## Mg8RhGe2 in C2/m
r2SCAN results
unscreened plasma energy of free electrons: 3.16 eV
least unscreened plasma energy over polarisations: 2.21 eV
lowest plasmon: 13.15 eV
sunlight absorbed by an opaque piece: 41 %
daylight through a 10 nm film: 15 %
width of hyperbolic range: 0.00 eV

## Sc8CTe3Se3 in R-3m
r2SCAN results
absorption of a small sphere in water (400 to 700 nm): 21 μm²/μm³
absorption of a small sphere in water (700 to 1350 nm): 9.6 μm²/μm³

## C11H13N2O5PZn in P2_1
r2SCAN+rVV10 results
energy of formation: -0.5 eV/atom

## TlMo3Se3 in P6_3/m
r2SCAN+rVV10 results
volume: 22 Å³/atom

## Li12UN6 in R-3
r2SCAN results
energy above hull: 0.0 meV/atom
cohesive energy: 3.55 eV/atom
density: 3.36 g/cm³
formation energy with spin-orbit coupling: -0.762 eV/atom

## YCuGa in Pnma
r2SCAN results
elastic constant (C44): 67.8 GPa
elastic constant (C55): 51.2 GPa
elastic constant (C66): 49.7 GPa

## RbLa2Br6 in C2/m
HSE06 results
calculated band gap: 0.7 eV

## CaIr12B6 in R-3m
r2SCAN results
unscreened plasma energy of free electrons: 2.92 eV
least unscreened plasma energy over polarisations: 2.79 eV
lowest plasmon: 16.45 eV
sunlight absorbed by an opaque piece: 42 %
daylight through a 10 nm film: 17 %
width of hyperbolic range: 0.00 eV

## V2Ni3Pt4 in C2/m
r2SCAN results
shear modulus: 108 GPa
Young's modulus: 284 GPa
Poisson ratio: 0.32
density: 14.9 g/cm³
hydrostatic bulk modulus: 258 GPa
universal anisotropy index: 0.76

## La2CoB10 in Pbam
r2SCAN results
mean Bader charge (La): 1.73 e
mean Bader charge (Co): 0.08 e
mean Bader charge (B): -0.35 e

## AgGa in P-6m2
r2SCAN results
interband ε2 (3 eV): 9.1
interband ε2 (5 eV): 3.0

## PtAu2Zn8 in C2/m
r2SCAN results
energy of formation: -0.2 eV/atom